DFT results

- VRh2Ag [Ama2]: DFT (PBEsol) (remark: doubtful) room-temperature resistivity 47.3 uOhm cm